DFT results

Q: What does HSE06 on r2SCAN geometries give for a Zn atom (bonded to 3 O at 1.84 to 1.97 Å) in amorphous InGaZnO4 (cooled at 270 K/ps) (defect-free, quenched sample 3) (remark: such values missed their lab check; a learned potential made the glass)?
A: The ⁶⁷Zn quadrupolar coupling constant C_Q is 48.1 MHz.

Task: estimate the DFT-r2SCAN result for a Zn atom (bonded to 4 O at 1.94 to 2.08 Å) in Ga-Zn-O in the amorphous phase (Ga:Zn at. ratio 1:5) (pristine, quenched model 2) (remark: such values missed their lab check; a learned potential made the glass).
Answer: ⁶⁷Zn quadrupolar coupling constant C_Q 22.5 MHz and EFG tensor asymmetry 0.23

Q: What does DFT-r2SCAN give for a Zn atom (bonded to 4 O and 1 H; to 5 O without the defect; 1.93 Å from the defect) at an O vacancy holding one H (charge -1; as H on metal; the missing O was bonded to 2 Ga and 2 Zn; nearest metals Ga at 1.4 Å, Ga at 1.7 Å, Ga at 2.1 Å, Ga at 3.0 Å and Ga at 3.6 Å) in Ga-Zn-O in the amorphous phase (Ga:Zn at. ratio 5:1) (remark: such values missed their lab check; a learned potential made the glass; metals trap two of the electrons, and in HSE06 such forms are almost never as stable as charge +1)?
A: The ⁶⁷Zn quadrupolar coupling constant C_Q is -12.1 MHz and the EFG tensor asymmetry is 0.79.

Q: What does LAK on r2SCAN geometries give for a Zn atom (bonded to 4 O; 3.27 Å from the defect) at interstitial H (charge +1; as a hydroxyl; nearest metals Zn at 2.5 Å, Zn at 2.7 Å, Zn at 2.8 Å, Ga at 2.8 Å and Ga at 3.1 Å) in Ga-Zn-O in the amorphous phase (Ga:Zn at. ratio 1:2) (remark: such values missed their lab check; a learned potential made the glass; includes a lasting rearrangement of the glass)?
A: The ⁶⁷Zn quadrupolar coupling constant C_Q is 23.7 MHz.

Task: estimate the LAK on r2SCAN geometries result for a Zn atom (bonded to 4 O; 3.47 Å from the defect) at interstitial H (charge +1; as a hydroxyl; nearest metals Zn at 2.3 Å, Zn at 2.4 Å, Zn at 2.4 Å, Zn at 2.6 Å and Zn at 2.7 Å) in amorphous In-Ga-Zn oxide (In:Ga:Zn = 1:1:4) (remark: such values missed their lab check; a learned potential made the glass; includes a lasting rearrangement of the glass).
Answer: ⁶⁷Zn quadrupolar coupling constant C_Q -10.3 MHz

Task: estimate the LAK on r2SCAN geometries result for a Zn atom (bonded to 4 O at 1.91 to 2.11 Å) in amorphous InGaZnO_x (In/Ga/Zn molar ratio 1/3/6) (pristine, quenched model 4) (remark: such values missed their lab check; a learned potential made the glass).
Answer: ⁶⁷Zn quadrupolar coupling constant C_Q 36.7 MHz

Q: What does HSE06 on r2SCAN geometries give for a Zn atom (bonded to 5 O; 3.88 Å from the defect) at interstitial H (charge -1; as H on metal; nearest metals Ga at 1.6 Å, Ga at 2.4 Å, Zn at 2.4 Å, Zn at 2.9 Å and In at 3.2 Å) in amorphous InGaZnO_x (In/Ga/Zn molar ratio 5/1/6) (remark: such values missed their lab check; a learned potential made the glass; usually not the lowest form at this charge; the sign means little, as η is near 1)?
A: The ⁶⁷Zn quadrupolar coupling constant C_Q is -26.9 MHz.

Task: estimate the HSE06 on r2SCAN geometries result for a Zn atom (bonded to 4 O at 1.87 to 2.09 Å) in In-Zn-O in the amorphous phase (In:Zn at. ratio 1:1) (pristine, quenched model 3) (remark: such values missed their lab check; a learned potential made the glass).
Answer: ⁶⁷Zn quadrupolar coupling constant C_Q -26.5 MHz

Task: estimate the HSE06 on r2SCAN geometries result for a Zn atom (bonded to 5 O; 3.87 Å from the defect) at interstitial H (charge +1; as a hydroxyl; nearest metals Ga at 2.4 Å, In at 2.4 Å, In at 2.7 Å, Zn at 2.8 Å and Zn at 3.0 Å) in amorphous InGaZnO_x (In/Ga/Zn molar ratio 2/1/2) (remark: such values missed their lab check; a learned potential made the glass).
Answer: ⁶⁷Zn quadrupolar coupling constant C_Q -7.2 MHz

Task: estimate the HSE06 on r2SCAN geometries result for a Zn atom (bonded to 4 O; 3.46 Å from the defect) at an O vacancy (charge 0; the missing O was bonded to 1 In, 1 Ga and 2 Zn; nearest metals Ga at 1.7 Å, Zn at 1.7 Å, In at 1.8 Å, Zn at 2.3 Å and In at 3.4 Å) in amorphous InGaZnO_x (In/Ga/Zn molar ratio 1/1/2) (remark: such values missed their lab check; a learned potential made the glass).
Answer: ⁶⁷Zn quadrupolar coupling constant C_Q 30.1 MHz

Task: estimate the LAK on r2SCAN geometries result for a Zn atom (bonded to 4 O at 1.97 to 2.05 Å) in amorphous InGaZnO_x (In/Ga/Zn molar ratio 3/1/2) (pristine, quenched model 2) (remark: such values missed their lab check; a learned potential made the glass).
Answer: ⁶⁷Zn quadrupolar coupling constant C_Q 16.7 MHz

Task: estimate the r2SCAN with semicore states result for a Zn atom (bonded to 4 O at 1.91 to 2.01 Å) in amorphous InGaZnO_x (In/Ga/Zn molar ratio 1/3/2) (pristine, quenched model 1) (remark: such values missed their lab check; a learned potential made the glass).
Answer: ⁶⁷Zn quadrupolar coupling constant C_Q 23.0 MHz